First-principles data

With HSE06 hybrid DFT, we obtain for trigonal In2SrBa2 in #164 an energy of formation of -0.37 eV/atom.

Calculations on MgPb2Sn2Se5 in Imm2 with r2SCAN+rVV10+SOC yield an energy of formation of -0.66 eV/atom.

Calculations on rhombohedral PtTi4 in #166 with DFT (PBEsol) yield an energy of formation of -0.47 eV/atom.

With DFT (PBEsol), we obtain for trigonal Ga9NAs8 in #157 an energy of formation of -0.27 eV/atom.

Calculations on trigonal ordered GaP0.75Sb0.25 in #156 with HSE06 hybrid DFT yield an energy of formation of -0.37 eV/atom.

Calculations on tetragonal CaGeC in #129 with DFT-LDA yield an energy of formation of 0.10 eV/atom.

With LAK, we obtain for Au2SiTe3 in Cmc21 (remark: doubtful: it includes the strain energy of another functional's geometry) an energy of formation of -0.10 eV/atom.

Calculations on trigonal CuAuLaCa in #156 with r2SCAN meta-GGA yield an energy of formation of -0.39 eV/atom.